Calculated properties

hybrid DFT (HSE06) run on tetragonal Na4TeO5 [No. 79], +1% biaxial strain parallel to (110), zero out-of-plane strain finished: average nearest-neighbor distance = 2.059 Å, shortest Na nearest-neighbour distance = 2.306 Å, longest Na bond length in the first coordination shell = 2.810 Å
r2SCAN+D3(BJ)-ATM run on orthorhombic AgTeS2 [No. 31], under 2 GPa finished: volume = 22.8 Å³ per atom
HSE06+D3 run on Kr [Fm-3m], at 1 GPa finished: effective mass of electrons = 0.44 m0; vs experimental value: Kr (solid, Fm-3m) at ambient pressure: electron mass 0.5 m_e (from Wannier series of methyl iodide impurity, impurity absorption spectra)
DFT (r2SCAN) run on triclinic BaCaZnSe3 [No. 1], P1 ordered phase, 61% dissimilar pairs finished: volume = 28.6 Å³ per atom
DFT (r2SCAN) run on trigonal Mn6O [No. 162] (remark: doubtful: a missing or small moment may come from starting with too little spin, or none) finished: formation enthalpy = 0.20 eV/atom
HSE12 run on tetragonal NaAlSe2 [No. 122], at the lattice parameters of AgAlSe2 finished: effective mass of electrons = 0.25 m0
DD-r2SCANH run on monoclinic C6H9N3S2 [No. 4] finished: calculated lowest direct band-gap energy E_dir = 4.014 eV
MACE-MPA-0 (machine-learned potential) run on rhombohedral MgAlInPbO6 [No. 146] finished: K0 = 155 GPa
DFT (PBEsol) run on orthorhombic molybdenum diarsenide (MoAs2) [No. 36], under 12 GPa finished: DOS near EF (about ±0.2 eV) = 0.179 states/eV per atom
HISS run on orthorhombic YScTi2V2Ir4 [No. 21], -4.5% isotropic strain within the (001) plane finished: volume = 17.1 Å³ per atom
HISS run on orthorhombic RuF2Cl2 [No. 65], at the lattice parameters of RuF2Br2 finished: calculated bandgap energy = 3.45 eV
DFT (r2SCAN) run on Ba2MnZn2As2O2 [I4/mmm], spins alternating (110) planes finished: DOS near EF (about ±0.4 eV) = 0.118 states/eV per atom, maximum local spin moment = 4.316 μB